Computed values

crystal & symmetry & method & result \\
\hline
Cs2TaSI5 & I4mm & r²SCAN+rVV10 & electron occupation of the 5p subshell per cesium atom 6.0; normalized first moment of the occupied Cs 5p projected density of states about the VBM -7.71 eV; electron occupation of the 5d subshell per tantalum atom 3.6; electron occupation of the 3p subshell per sulfur atom 4.5; normalized first moment of the occupied S 3p projected density of states about the VBM -2.23 eV; electron occupation of the 5p subshell per iodine atom 5.4 \\
Bi$_{6}$MgO$_{7}$(PO$_{4}$)$_{2}$ & C2 & r2SCAN & electron occupation of the 2p subshell per oxygen atom 5.0; normalized first moment of the occupied O 2p projected density of states about the VBM -2.54 eV \\
Rb$_{2}$AlH$_{5}$ & P4/mmm & r2SCAN & electron occupation of the 4p subshell per rubidium atom 6.0; normalized first moment of the occupied Rb 4p projected density of states about the VBM -10.63 eV; electron occupation of the 3p subshell per aluminum atom 2.1; normalized first moment of the occupied Al 3p projected density of states about the VBM -2.64 eV; electron occupation of the 1s subshell per hydrogen atom 1.4; normalized first moment of the occupied H 1s projected density of states about the VBM -2.13 eV \\
ordered Mg$_{0.5}$Cd$_{0.5}$S & P$\bar{4}$m2 & r2SCAN & electron occupation of the 4d subshell per cadmium atom 10; normalized first moment of the occupied Cd 4d projected density of states about the VBM -7.18 eV; electron occupation of the 3p subshell per sulfur atom 5.4; normalized first moment of the occupied S 3p projected density of states about the VBM -1.65 eV \\